First-principles data

PuYRb2S4 (P2/m, No. 10) by r2SCAN+rVV10 => magnetic moment per atom 0.6 Bohr magnetons per atom